crystal  system  functional  remark  principal ²⁵Mg hyperfine value (smallest in size) [MHz]  principal ²⁵Mg hyperfine value (middle in size) [MHz]  principal ²⁵Mg hyperfine value (largest in size) [MHz]
magnesia  Ni on the Mg site, charge +1, spin 1/2, about D4h symmetry, nucleus: Mg with 6 O at 2.08 to 2.11 Å, 4.23 Å from the atom with the most spin, mean of 2 alike  HSE06  the isotropic part lacks core polarization  -1.62  -1.62  -2.58